Calculated properties

Calculations on a neutral P-on-Ga antisite (next to 2 N and 2 P) in Ga3Al3NP5 [Cm] (36-atom cell) with PBE yield a mean outward shift of the defect site's first shell of neighbours of 0.162 Å and a largest shift of a host atom of 0.435 Å.

Calculations on a neutral Cd monovacancy in CdO [F-43m] (32-atom cell) with PBE yield a mean outward shift of the defect site's first shell of neighbours of 0.267 Å and a largest shift of a host atom of 0.267 Å.

Calculations on neutral antisite Ga on the Sc sublattice in ScInGaAlO$_6$ [R3] (40-atom cell) with PBEsol yield a mean outward shift of the defect site's first shell of neighbours of -0.067 Å and a largest shift of a host atom of 0.088 Å.

With PBEsol, we obtain for a neutral C monovacancy (next to 2 Si) in PbSi$_3$C$_4$ [Pmm2] (32-atom cell) (remark: doubtful: the result may have an error that comes from the set-up or the analysis) a mean outward shift of the defect site's first shell of neighbours of 0.129 Å.

With r2SCAN, we obtain for a neutral P vacancy in ZnSnAsP [Cc] (32-atom cell) a mean outward shift of the defect site's first shell of neighbours of 0.064 Å and a largest shift of a host atom of 0.499 Å.

Calculations on neutral antisite Si on the Ge sublattice (site 1 of 5) in ordered Si$_{0.5}$Ge$_{0.5}$ [P1] (30-atom cell) with PBEsol yield a mean outward shift of the defect site's first shell of neighbours of -0.040 Å and a largest shift of a host atom of 0.042 Å.

Calculations on a neutral S monovacancy in HfSnSSe$_3$ [P3m1] (24-atom cell) with PBE+D3(BJ) yield a mean outward shift of the defect site's first shell of neighbours of 0.083 Å and a largest shift of a host atom of 0.086 Å.

With PBE, we obtain for neutral antisite Be on the Ni sublattice (12-fold site) in BeNi$_3$Al$_2$ [Cmmm] (24-atom cell) a mean outward shift of the defect site's first shell of neighbours of -0.004 Å and a largest shift of a host atom of 0.095 Å.